Calculated properties

[r2SCAN] Y3Zn9Al2 (Immm, no. 71): resistivity times mean free path along worst axis = 23.3 ×10⁻¹⁶ Ω m²
[r2SCAN] Ti2V2Ga (C2/m, no. 12): resistivity times mean free path along worst axis = 29.1 ×10⁻¹⁶ Ω m²
[r2SCAN] RhCuAuIn (Pmmm, no. 47): resistivity times mean free path along worst axis = 32.8 ×10⁻¹⁶ Ω m²
[r2SCAN] YFeRuSi2 (I-4m2, no. 119): resistivity times mean free path along worst axis = 25.1 ×10⁻¹⁶ Ω m²
[r2SCAN] LaZnAs2 (P4/nmm, no. 129): resistivity times mean free path along worst axis = 69.1 ×10⁻¹⁶ Ω m²
[r2SCAN] La2CoRh4P3 (P-4m2): resistivity times mean free path along worst axis = 58.2 ×10⁻¹⁶ Ω m², spin polarisation of current = 32 %
[r2SCAN] Y6Ag2Ge (P-62m, no. 189): resistivity times mean free path along worst axis = 56.8 ×10⁻¹⁶ Ω m², spin polarisation of current = 11 %
[r2SCAN] Ta3AlC2 MAX phase: resistivity times mean free path along worst axis = 93.8 ×10⁻¹⁶ Ω m²
[r2SCAN] Ba2In4GaSn3 (P-4m2, no. 115): resistivity times mean free path along worst axis = 189 ×10⁻¹⁶ Ω m²
[r2SCAN] La3Au3Si2 (Cmcm, no. 63): resistivity times mean free path along worst axis = 54.4 ×10⁻¹⁶ Ω m²
[r2SCAN+rVV10] CuAu-type NaBi: resistivity times mean free path along worst axis = 34.6 ×10⁻¹⁶ Ω m²
[r2SCAN] Ca3Ni2Ga4 (C2/m): resistivity times mean free path along worst axis = 40.5 ×10⁻¹⁶ Ω m²
[r2SCAN] Sc8Co2Ru (C2/m): resistivity times mean free path along worst axis = 44.0 ×10⁻¹⁶ Ω m²
[r2SCAN] Ti2MnCo3 (Cmmm, no. 65): resistivity times mean free path along worst axis = 22.0 ×10⁻¹⁶ Ω m², spin polarisation of current = 71 %
[r2SCAN] BaNiSi3 (Cmcm, no. 63): resistivity times mean free path along worst axis = 33.5 ×10⁻¹⁶ Ω m²
[r2SCAN] Ba2Au6ZnAl (R-3m, no. 166): resistivity times mean free path along worst axis = 30.4 ×10⁻¹⁶ Ω m²
[r2SCAN+rVV10] Pt3RhTe8 (C2/m): resistivity times mean free path along worst axis = 47.4 ×10⁻¹⁶ Ω m²
[r2SCAN] Zr12TiIn3 (P4/mmm, no. 123): resistivity times mean free path along worst axis = 26.0 ×10⁻¹⁶ Ω m²
[r2SCAN] Fe2NiAl4 (I4/mmm): resistivity times mean free path along worst axis = 53.3 ×10⁻¹⁶ Ω m²
[r2SCAN] LiNpRh2 (P4/mmm): resistivity times mean free path along worst axis = 22.7 ×10⁻¹⁶ Ω m²
[r2SCAN] NbRuB (P-62m): resistivity times mean free path along worst axis = 33.2 ×10⁻¹⁶ Ω m², spin polarisation of current = 18 %
[r2SCAN] SrPt2Au10 (Fmmm, no. 69): resistivity times mean free path along worst axis = 24.1 ×10⁻¹⁶ Ω m²
[r2SCAN] Mg6Pt2Ag (P-3m1): resistivity times mean free path along worst axis = 12.8 ×10⁻¹⁶ Ω m²
[r2SCAN] HfPd2Au6 (C2/m): resistivity times mean free path along worst axis = 18.4 ×10⁻¹⁶ Ω m²